DFT results

a free-standing (001) film of 6 cation layers cut from antipolar orthorhombic (Pbca) HfO2, indexed on a 10.0 × 5.2 × 5.0 Å cell, bare | one-shot HSE06 on r²SCAN+rVV10 orbitals and geometries (remark: not checked against measurements; the k-mesh can miss a band edge) | electron affinity (from the bulk band edge, mean of both faces): 2.46 eV
unsupported 6-cation-layer ZrO₂ (100) slab cleaved from the antipolar Pbca phase, indexed on a 10.1 × 5.3 × 5.1 Å cell, with 2 HF taken up on each face per 27 Å² cell | one-shot HSE06 on r²SCAN+rVV10 orbitals and geometries (remark: not checked against measurements; sensitive to the arrangement of H; the k-mesh can miss a band edge) | electron affinity (from the bulk band edge, mean of both faces): 3.21 eV